| Formula | Space group | Case | Method | Result |
|---|---|---|---|---|
| MoSeS | P-6m2 | at 600 K | r2SCAN+rVV10 | κ-weighted median phonon group velocity for transport along the least conductive direction 1.5 km s⁻¹; median lifetime of phonons carrying heat along the worst-conducting direction 43 ps |
| barium strontium gallium germanide (BaSr2Ga2Ge2) | Immm | - | r²SCAN | temperature coefficient of resistance (TCR) at 300 K 0.35 % per K; 77 K resistivity 19 micro-ohm cm; resistivity of a 8 nm nanowire along the most favorable of the three axes at 300 K 66 micro-ohm cm; current-weighted carrier mean free path ℓ (300 K) 5.1 nm; transport relaxation time τtr (Drude model, 300 K) 9.7 fs; electron thermal conductivity ke at 300 K (WF law) 8.0 W m-1 K-1 |
| Lu2Si2O7 | P2_1/c | p-type conduction | r2SCAN + SOC | thermopower at 900 K for a doping level of 1e+18 cm⁻³ 851 μV/K; thermopower at 900 K for a doping level of 1e+19 cm⁻³ 652 μV/K; thermopower at 900 K for a doping level of 1e+20 cm⁻³ 454 μV/K; thermopower at 900 K for a doping level of 1e+21 cm⁻³ 259 μV/K |
| Sr6YSc(BO3)6 | R-3 | - | r²SCAN | high-frequency dielectric constant 3.08; ε_ionic 8.00; real part of the refractive index 1.76; birefringence δ 0.029; normal-incidence reflectivity from ε∞ 0.075; electronic part of the polarisability (αel) 39.3 Å³ per formula unit |